Calculated properties

At the TASK level, near-interface oxygen vacancy in a-La2O3/a-HfO2 (0.4 Å into the amorphous La2O3 from interface 2, at a site bonded to 1 Hf + 3 La) (remark: one site in one model; shallow levels aren't counted; the defect moves or rebonds away from this site; a lower structure may be missing) shows an energetically favored charge state with the Fermi level at the top of the valence band of amorphous La2O3 of 2 e and a charge state of lowest formation energy at the conduction band minimum of amorphous La2O3 of 0.00 e.

According to TASK, interstitial H near the interface of amorphous La2O3 on amorphous SiO2 (5.3 Å into the amorphous La2O3 from interface 2, bonded to 1 O at charge +1, bonded to 3 La at charge -1) (remark: one site in one model; shallow levels aren't counted) has an energetically favored charge state with the Fermi level at the top of the valence band of amorphous La2O3 of 1 e and a charge state of lowest formation energy at the conduction band minimum of amorphous La2O3 of -1 e.